{"compound": "IrMnMoGe", "space_group": "F-43m", "system": "+2% uniaxial strain along [001], other dimensions held", "method": "PBEsol+DMFT", "largest long-lived d-shell local moment in the paramagnetic state [μ_B]": 2.791, "largest instantaneous d-shell moment m_inst [μ_B]": 3.109}
{"compound": "C6H12N2PdS4", "space_group": "P-1", "system": "-2% biaxial strain in the (100) plane", "method": "PBEsol+DMFT", "largest long-lived d-shell local moment in the paramagnetic state [μ_B]": 0.000, "largest instantaneous d-shell moment m_inst [μ_B]": 0.800}
{"compound": "MgNi7", "space_group": "Fm-3m", "system": "+1% biaxial strain in the (001) plane, other dimensions held", "method": "PBEsol+DMFT", "largest long-lived d-shell local moment in the paramagnetic state [μ_B]": 0.277, "largest instantaneous d-shell moment m_inst [μ_B]": 1.031, "quasiparticle mass enhancement 1/Z": 2.200}
{"compound": "Co3Ir3W2", "space_group": "P-6m2", "system": "+1.5% biaxial strain in the (11-20) plane, other dimensions held", "method": "PBEsol+DMFT", "largest long-lived d-shell local moment in the paramagnetic state [μ_B]": 0.363, "largest instantaneous d-shell moment m_inst [μ_B]": 1.512, "quasiparticle mass enhancement 1/Z": 1.492}